Computed values

Q: What does rev-vdW-DF2 on r2SCAN+rVV10 geometries give for one Nb atom on a free-standing 1H-MoS<sub>2</sub> sheet missing one complete MoS_6 trigonal prism (remark: the same calculation in r2SCAN+rVV10 missed its lab check; includes a lasting relaxation of the sheet; the empty opening is metastable)?
A: The E<sub>b</sub> at the lowest-energy site, relative to the free atom (positive = bound) is 8.97 eV, the saddle-point energy for passing through, measured from the free-atom limit is -8.38 eV, the energy relative to an adatom on the pristine sheet at its deepest site is -6.00 eV and the transition-state energy for passing through the sheet, relative to an adatom on the pristine sheet is -5.41 eV.

Task: estimate the RPBE on rescaled r2SCAN geometries result for the Al_Mo-C_i pair in Mo in Im-3m, No. 229 (supercell of 108 sites, pair distance 3.53 Å, 2 shared host neighbours, C with 6 neighbouring Mo) (remark: not checked against measurements; the interaction reaches far, so further shells and periodic images may matter).
Answer: E<sub>bind</sub> (> 0 attractive, < 0 repulsive) 0.137 eV

Task: estimate the PBEsol on rescaled r2SCAN geometries result for the substitutional Mg-Cl pair (both on Cu sites) in Cu in Fm-3m, No. 225 (108-site supercell, pair separation 3.57 Å, lattice-site separation 3.57 Å, 4 common host neighbors) (remark: the same calculation in r2SCAN missed its lab check on indium's pairs in Cu and Ag).
Answer: E<sub>bind</sub> (> 0 attractive, < 0 repulsive) -0.037 eV

Task: estimate the RPBE on r2SCAN+rVV10 geometries result for one Ir atom on a perfect, vacancy-free 1T-HfSe<sub>2</sub> ML sheet (freestanding) (remark: the same calculation in r2SCAN+rVV10 missed its lab check).
Answer: E<sub>b</sub> at the lowest-energy site, relative to the free atom (positive = bound) 4.31 eV and saddle-point energy for passing through, measured from the free-atom limit -3.14 eV